Calculated properties

At the r2SCAN level, Li<sub>3</sub>S<sub>4</sub>Sb (Pmn2<sub>1</sub>, no. 31) shows a m<sub>e</sub>* of 1.10 m_e.

According to r2SCAN, Al<sub>2</sub>H<sub>5</sub>Mn (I4mm, no. 107) has a m<sub>e</sub>* of 0.96 m_e.

At the r2SCAN+U level, Ba<sub>3</sub>MnO<sub>9</sub>Ta<sub>2</sub> (P-3m1, no. 164) shows a m<sub>e</sub>* of 1.10 m_e.

According to r2SCAN+rVV10, BiSe2 (C2/m) has a m<sub>e</sub>* of 0.21 m_e.